Computed values

According to DFT (r2SCAN), the (001) surface plane of InLiSi2O6 clinopyroxene (5.1 Å thick layer) has an EA of 4.34 eV.
At the N12-SX level, the (11-20) surface of β-SrCN2 in R-3m (5.9 Å film) shows a calculated E_gap of 2.92 eV.
At the MVS level, FeCo2Pt in P4mm shows a magnetization M of 1.78 Bohr magnetons per atom.
At the DFT (r2SCAN) level, the (111) surface plane of Cu3Au-type Mn3Sb (8.7 Å thick layer) shows an average nearest-neighbor distance ⟨dNN⟩ of 2.668 angstrom, a film thickness measured between the outermost atomic centers of 7.882 angstrom and a minimum interatomic distance of 2.656 angstrom.